When the reaction Ru(chd)(CO)3* → Ru(cyclo[CH2CHCHCHCHCH])(CO)3* + H* on Ru(10-15) precovered with 5.9 CO per nm² (1.69 nm² cell, chd: 1,3-cyclohexadiene) is calculated with rev-vdW-DF2 (remark: this method missed its lab check on clean surfaces' barriers; an adsorbate's ring lies on the surface, and has nearly left its metal; an adsorbed state may be short-lived; the barrier may be far too high, as the path may not begin at the reactant's lowest pose), the reverse reaction barrier with respect to separately adsorbed products is 2.53 eV.
When the band of the bend of OH bonded to two Hf (mixed with the symmetric Hf-O stretch of OH bonded to two Hf; the 6th highest in wavenumber of 6 such; one mode per cell) at the reacting site after the step O-H* + TaCl5 → O-TaCl4* + HCl on hydroxylated m-HfO2(-111) surface (OH coverage: 2.3 nm⁻² terminal, 2.3 nm⁻² bridging) (1.3 nm² cell) is calculated with PBEsol (remark: such values missed their lab check in r2SCAN+rVV10; the product may have lower forms; less sure, as it couples to atoms that were held), the harmonic frequency ω is 599 cm^-1.
We ran ωB97X-D3(BJ) on gaseous InCp3 (name: tris(cyclopentadienyl)indium) and found that its shortest distance from the central indium atom to a ligand carbon atom is 2.215 Å, its longest center-to-ligand In–C distance is 3.319 Å, its smallest Cp-In-Cp angle is 119 degrees and its largest Cp-In-Cp angle is 121 degrees.
We ran PBEsol on the band of the C-H stretch of CH bonded to two C and Ru (the lower in wavenumber of 2 such; 3 modes per cell) at the reacting site after the step Ru(chd)(CO)3 → Ru(chd)(CO)2* + CO (chd = 1,3-cyclohexadiene) on α-cristobalite SiO2(101) with a single-silanol density of 4.9 nm⁻² (1.6 nm² cell) (remark: not checked against measurements; the product may have lower forms) and found that its IR intensity per cell from the dynamic dipole normal to the surface is 7.8 km/mol.
We ran binary-encounter-Bethe (BEB) theory on G0W0 levels//ωB97X-D3(BJ) on gaseous Ga(NEt2) (name: (diethylamido)gallium) (remark: not checked against measurements) and found that its electron impact energy at maximum σ_ion is 72 eV.
When a Si atom (bonded to 3 O at 1.66 to 1.69 Å and 1 Ti at 2.87 Å; 1.1 Å from the defect's centre; 3.0 Å into the amorphous SiO2 from the electrode's outer plane) at an O vacancy (2.0 Å into the amorphous SiO2 from the electrode's outer plane) in a stack of MIM capacitor with TiN(001) electrodes, amorphous HfO2 and amorphous SiO2 dielectrics and 1.7 added O per nm² is calculated with LAK ΔSCF on r²SCAN geometries (remark: atoms' shifts narrowly missed their lab check; one small model of the interface; the stack has a lower, rebuilt form; the frozen core made Si's shifts 12% too large in test molecules), the Si 2p BE shift vs. the same atom without the defect is -1.77 eV.
When an O atom (bonded to 3 Ga at 1.88 to 1.91 Å) in amorphous Ga-Zn oxide (Ga:Zn = 2:1) (defect-free, quenched sample 8) is calculated with r²SCAN with semicore states (remark: such values missed their lab check; a learned potential made the glass), the ¹⁷O NMR quadrupolar coupling parameter C_Q is 5.32 MHz.
When Hf0.5Zr0.5O2 with the monoclinic P21/c structure, Tm acceptors on 6.25% of the cation sublattice, O-site vacancies (1.56%) providing charge compensation (stress-free, one quasi-random Hf15Zr15Tm2O63 cell) is calculated with PBEsol (remark: not checked against measurements), the energy referenced to the polar Pca21 structure is -47.7 meV per formula unit.
When a Cl atom (bonded to Mo; one of 2 alike) of intact adsorbed MoOCl4 on 0.25 ML O(fcc)/Ir(111)-(2×2) (coverage 0.98 per nm²) is calculated with r²SCAN+rVV10 (remark: at best metastable, as a reacted form is lower), the interatomic distance between bonded Cl and Mo atoms is 2.31 Å and the height above the topmost non-hydrogen atom of the adsorbate-free surface is 2.5 Å.
When a C atom (bonded to 3 H and N; C-N 1.49 Å; one of 2 alike) of intact adsorbed Hf(NMe2)4 on AlN(0001), with three F for every four top Al atoms (coverage 1.00 per nm²) is calculated with r²SCAN ΔSCF on r²SCAN+rVV10 geometries (remark: not checked against measurements; the slab has an unscreened polarization field; partly dissociated, with a bond stretched by over 18%; a bond of the surface opens), the core-level shift of C 1s, referenced to C bonded to 3 H and N in isolated Hf(NMe2)4, mean of 8 such atoms is 0.50 eV, the initial-state part of the C 1s shift relative to C bonded to 3 H and N in gaseous Hf(NMe2)4, a mean over 8 such atoms is 1.83 eV and the screening (final-state) component of the C 1s XPS shift relative to the 8-atom average for C bonded to 3 H and N in free Hf[N(CH3)2]4 molecules is -1.33 eV.
When the reaction P-O + CH3OH → P-OCH3 + H-O of one molecule with one P-O bond in glassy phosphosilicate network of composition Si32P4O74 with 0.125 P atoms per Si (at one 1.58 Å bond picked for a low transition state, with the attacked P bonded to 4 O, and the leaving O to 1 P and 1 Si at an angle of 137° to the bond) is calculated with PBE0-D3(BJ) on r²SCAN+rVV10 geometries (remark: the glass is a bond-switching model), the computed supercell bandgap at the Γ point prior to insertion of the molecule is 7.93 eV, the computed Eg (supercell, Γ, pre-reaction complex) is 6.90 eV and the computed zone-center band gap of the reacted supercell is 8.03 eV.
When N_O in rutile GeO2 (net spin 1 μB at charge 0 and 0 μB at charge -1) is calculated with r²SCAN (remark: such barriers missed their lab check, and real ones can be far lower), the classical electron trapping barrier from configuration-coordinate potential energy curves, defect charge 0 before capture is 0.00 eV, the Marcus activation energy for electron capture by the defect in charge state 0 is 0.00 eV and the ΔEb for h⁺ capture (Marcus), initial charge state -1 is 0.02 eV.
When an O vacancy with added N near the interface of amorphous Al2O3 on amorphous InGaZnO4 (0.2 Å into the amorphous InGaZnO4 from interface 1) is calculated with HISS (remark: one site in one model; a lower structure may be missing; the defect moves or rebonds away from this site; includes a wider rearrangement of the stack; its depth differs with its charge; not checked against measurements), the energy gain on capture of a free N atom (positive if bound), Fermi level at the a-InGaZnO4 valence band maximum is 10.79 eV and the energy released on binding a free N atom, with the Fermi level at mid-gap of amorphous InGaZnO4 is 5.46 eV.
We ran r²SCAN on interstitial Cu in luzonite Ga3AlAs4 (P-43m) (an ordered alloy) and found that its Bader charge on Cu for defect charge state q = +1 is 0.27 e.
We ran LAK on r²SCAN geometries on an O atom (bonded to 4 In; 2.94 Å from the defect) at interstitial H (charge +1; as a hydroxyl; nearest metals In at 2.3 Å, In at 2.6 Å, In at 2.7 Å, In at 2.7 Å and Ga at 3.0 Å) in amorphous In-Ga oxide (In:Ga = 2:1) (remark: such values missed their lab check; a learned potential made the glass; the sign means little, as η is near 1) and found that its ¹⁷O NMR quadrupolar coupling parameter C_Q is 1.50 MHz.
When the Al_Zr-N_O complex in baddeleyite (ZrO2) (charge +1, spin 1/2, on the O site with 3 Zr at a mean 2.09 Å, about C1 symmetry, nucleus: Zr with 7 O at 2.01 to 2.36 Å, 3.28 Å from the atom with the most spin) is calculated with PBEsol on HSE06 geometries (remark: this charge is never the stable one; the isotropic part lacks core polarization), the Zr-91 spin-dipolar hyperfine constant A_dip (A∥ = A_iso + 2A_dip) is -2.35 MHz.
When Au_Mg in magnesium oxide (MgO) (Fm-3m) (net spin 2 μB at charge +1 and 1 μB at charge 0) is calculated with r²SCAN + one-dimensional multiphonon theory with HSE06 coupling (remark: the spin is unsure; the carrier changes its orbital on the way; from an extrapolated curve; other routes probably dominate; such values missed their lab check badly, and real capture can be far faster), the σn (direct multiphonon, 300 K, q = +1) is 1e-22 cm².
When Si-O bond breaking by HF2⁻(aq) in SiO2 modeled as a SiF3-OSi(OH)3 cluster (4 further explicit waters, etchant at 1 mol/L, associative path) is calculated with ωB97M-V/C-PCM//B3LYP-D4 (remark: this method missed its lab check; the change with temperature is unreliable), the log10 of the pseudo-first-order Eyring rate constant per bond in s⁻¹ at 80 °C and 1 mol/L etchant is 9.0.
We ran r²SCAN on r²SCAN+rVV10 geometries on one Ar atom in Hf2Si2O5N2 glass (remark: not checked against measurements; a learned potential made the glass; in some cells what the saddle joins is unconfirmed, or the top is approximate, as no saddle converged, or the energy may include a settling of the glass) and found that its overall diffusion barrier along the optimal minimum-energy path (MEP) through the glass, referenced to the lowest-energy site (5-cell median) is 3.24 eV.
When the Σ99 (771)[1-10] symmetric tilt grain boundary in fcc Cu (pulled along its normal at 0 K with the lateral lattice held, 66-site bicrystal 2.5 Å across at its narrowest with boundaries 12 Å apart, 450 eV cutoff, strain counted from the clean bicrystal's length, tension positive) is calculated with PBEsol (remark: a lower structure of the boundary exists; a rearranged structure's, as it has already given way in part), the stress along the loading direction at 9% strain is 9.4 GPa, the stress along the loading direction at 12% strain is 13.8 GPa, the stress along the loading direction at 15% strain is 17.6 GPa, the stress along the loading direction at 18% strain is 20.5 GPa, the stress along the loading direction at 21% strain is 22.5 GPa and the stress along the loading direction at 21.75% strain is 22.9 GPa.
We ran rev-vdW-DF2 on acac dissociation from adsorbed Al(acac)(CH3) to Al(CH3)* + acac* on Al-terminated Ni2Al3(10-11) (acac: acetylacetonate) (remark: this method puts whole depositions too far uphill) and found that its reaction energy with each species adsorbed separately is 0.26 eV.
When a Ga atom (bonded to 4 O and 1 H; to 4 O without the defect; 1.71 Å from the defect) at an O vacancy holding one H (charge +1; as H on metal; the missing O was bonded to 3 Ga; nearest metals Ga at 1.7 Å, Ga at 1.9 Å, Ga at 2.4 Å, Ga at 3.6 Å and Ga at 3.8 Å) in amorphous In-Ga-Zn oxide (In:Ga:Zn = 1:4:1) is calculated with r²SCAN (remark: such values missed their lab check; a learned potential made the glass), the C_Q(⁷¹Ga) is -29.7 MHz and the asymmetry ηQ of the quadrupole coupling tensor is 0.68.
When an ordered monolayer of the sulfonic acid C4H10O3S (R-SO3H → RSO3* + H*, R = butyl, H* on a surface anion) on bare tetragonal SrTiO3(001), SrO-ended is calculated with BEEF-vdW on rev-vdW-DF2 geometries (remark: this kind of calculation missed its lab check), the molecular areal density of lowest energy per molecule (candidates 2.2, 3.3 and 4.95) is 2.20 molecules/nm².
When interstitial H at the In core of the Lomer edge dislocation in InP (F-43m) (Burgers vector 1/2⟨110⟩, line along ⟨110⟩, glide plane (001), core structure: 5/7 ring, one defect per 16.7 Å of line) is calculated with HSE06 on r²SCAN geometries (remark: not checked against measurements; the crystal between the cell's cores is strongly sheared), the most stable charge state at the dislocation core with the Fermi level at mid-gap is 1 e, the equilibrium charge state q in the bulk for EF = E_VBM + Eg/2 is 1 e and the ε(+1/-1) − E_VBM in the bulk is 1.33 eV.